First-principles data

Calculations on interstitial iodine (Iᵢ) diffusion in iridium oxide (IrO₂) (space group P4₂/mnm) (at the highest saddle for diffusion along [001], I next to 6 O and 6 Ir) with r²SCAN yield a nearest I–O separation of 2.21 Å, a nearest I–Ir separation of 2.49 Å, a d(I–nearest ideal O site) of 1.64 Å and a site-to-site distance d for the I jump of 1.59 Å.